HSE06 predicts that Zr on Hf's site next to a vacancy of Hf in monoclinic HfO2 in P21/c (in the lowest form on its migration path) (remark: a rival form or path lies close; not checked against measurements) has a lowest principal value of the elastic dipole (positive if it expands the crystal) (charge -4, Fermi level at the valence band top) of 3.7 eV, a middle principal value of the elastic dipole (positive if it expands the crystal) (charge -4, Fermi level at the valence band top) of 10.0 eV and a highest principal value of the elastic dipole (positive if it expands the crystal) (charge -4, Fermi level at the valence band top) of 23.7 eV.